Simulation summary

aqueous cleavage of the Si-O bond of Si(OH)F2-OH by two HF, associative reaction path, 1 M etchant as a preformed complex, 3 added explicit waters by DLPNO-CCSD(T)/CBS//B3LYP-D4 plus ωB97M-V/SMD solvation (remark: this method missed its lab check; the change with temperature is unreliable) → log10 of the per-bond transition state theory rate in s⁻¹ at 80 °C with 1 M preformed etchant complex 3.9
Ag (space group Fm-3m), in tension along [111], other stresses relaxed by DFT-r2SCAN (remark: past the first instability in r2SCAN) → true tensile stress σ at ε = 22.5% 12.3 GPa, true tensile stress σ at ε = 23.8% 12.1 GPa, true tensile stress σ at ε = 25% 11.8 GPa
MoC (space group P-6m2), Ir migration by the vacancy mechanism, on Mo's site, paired with a vacancy of Mo by optB86b-vdW on r2SCAN geometries (remark: not checked against measurements) → E<sub>b</sub>(solute–vacancy), with E<sub>b</sub> > 0 for attraction 0.52 eV
polar orthorhombic ZrO<sub>2</sub> (space group Pca2_1) with 6.25% of the cations replaced by Ge and 6.25% by Ce, σ = 0, Zr<sub>28</sub>Ge<sub>2</sub>Ce<sub>2</sub>O<sub>64</sub> SQS (one configuration), monodomain, direction 1 = longest axis, direction 3 = +P defined from the fluorite structure by r2SCAN+rVV10 → piezoelectric tensor component e33 at fixed internal coordinates 0.57 C/m², relaxed-ion minus clamped-ion piezoelectric constant e33 -3.36 C/m², clamped-ion elastic constant C33 430 GPa
RuCp2 adsorbed on fluorinated α-Al2O3(1-102), with 8.2 terminal F and 8.2 bridging F per nm², 0.82 intact molecules per nm² by ωB97M-V//r2SCAN+rVV10 (remark: not checked against measurements; the clean slab may have lower forms; the surface is metastable, as it has a lower form; a bond of the surface opens) → ΔE<sub>ads</sub> (negative means binding) -2.39 eV
amorphous In-Zn-O with In:Zn = 5:1, O atom (bonded to 3 In and 1 Zn; 3.29 Å from the defect) at interstitial H (charge -1; as a hydroxyl; nearest metals In at 2.6 Å, In at 2.8 Å, In at 2.8 Å, In at 2.8 Å and In at 2.8 Å) by DFT-r2SCAN (remark: such values missed their lab check; a learned potential made the glass; it may ionize in a larger cell; metals trap two of the electrons, and in HSE06 such forms are almost never as stable as charge +1; includes a lasting rearrangement of the glass) → ¹⁷O quadrupolar coupling constant C_Q 2.68 MHz, quadrupolar asymmetry 0.55
a-In–Ga–Zn–O with cation ratio In:Ga:Zn = 10:1:1, O atom (bonded to 3 In and 1 Ga; 3.53 Å from the defect) at interstitial H (charge -1; as H on metal; nearest metals In at 1.8 Å, Ga at 2.3 Å, In at 2.9 Å, In at 2.9 Å and In at 3.7 Å) by DFT-r2SCAN (remark: such values missed their lab check; a learned potential made the glass; usually not the lowest form at this charge) → ¹⁷O quadrupolar coupling constant C_Q -1.67 MHz, quadrupolar asymmetry 0.89
GaN(0001), with three F for every four top Ga atoms, ligand transfer F* + SiCl2(CH3)2 → Cl* + SiFCl(CH3)2, which hands Cl to a top Ga atom (originally bonded to 3 N and 3 F), 1.40 nm² cell by rev-vdW-DF2//r2SCAN+rVV10 (remark: r2SCAN+rVV10 missed its lab check on barriers; a higher saddle may lie on the way; other bonds change too; the polar slab has an unscreened field) → forward activation barrier starting from the adsorbed reactant 0.33 eV, energy of the transition state relative to the isolated reactants -0.79 eV, reverse activation barrier relative to the adsorbed products 1.04 eV, effective activation energy E<sub>a</sub>,eff (largest uphill climb from any state to a later one, desorption included) 1.08 eV
GeS<sub>2</sub> glass, reaction S-S + HCl → S-Cl + H-S of one molecule with one S-S bond, avg. over 2 typical bond sites by r2SCAN+rVV10 (remark: barely checked against measurements; a learned potential made the glass; probably about 0.2 eV too low, to judge by coupled cluster on molecules; many such bonds gave no path; the molecule may have easier ways to react) → transition-state energy relative to the gas-phase molecule and pristine glass 1.49 eV, reaction barrier measured from the molecule's most stable state beside the bond 1.72 eV
NiAl intermetallic (space group Pm-3m, #221), uniaxial strain ε<sub>zz</sub>, z ⊥ (110), ε<sub>xx</sub> = ε<sub>yy</sub> = ε<sub>xy</sub> = 0 by DFT-r2SCAN → minimum acoustic wave modulus ρv_min² (6% strain in tension) 20.0 GPa, minimum acoustic wave modulus ρv_min² (9% strain in tension) 15.0 GPa
a single Zr adatom at a close-packed step of Cu(100) by transition-state theory on RPBE with r2SCAN+rVV10's prefactor (remark: the same calculation in r2SCAN+rVV10 missed its lab check on barriers; the adatom is metastable, as it's lower once it enters or rearranges the surface) → downhill hop rate across the step edge, per path, 25 °C 1.7e-08 s⁻¹, downhill hop rate across the step edge, per path, 100 °C 0.00021 s⁻¹, downhill hop rate across the step edge, per path, 250 °C 9.8 s⁻¹, downhill hop rate across the step edge, per path, 400 °C 3700 s⁻¹
beta-Si<sub>3</sub>N<sub>4</sub>, C<sub>Si</sub>–Ti<sub>Si</sub> center, charge -1, spin 1/2, about Cs symmetry, nucleus: Ti with 5 N at 1.93 to 2.42 Å, part of the defect and with the most spin by DD-PBE0 on HSE06 geometries (remark: transition-metal guests' couplings missed their lab check; much of the isotropic part may be the PAW potential's error; the orbital term is left out, and may be large) → isotropic hyperfine parameter a for ⁴⁷Ti 37.8 MHz